Calculated properties

crystal, symmetry, case, method, remark, surface energy [J/m^2]
Cd2Mg2S5Zn (100) surface, Imm2, 8.0 Å slab, vdW-DF2, doubtful: it includes the strain energy of another functional's geometry, 0.54